V_Si^0 in Nb3Si (I-4) (Si-rich) was studied in DFT-r2SCAN, where its unrelaxed formation energy equals 4.38 eV and its change of net moment equals 0.0 μB.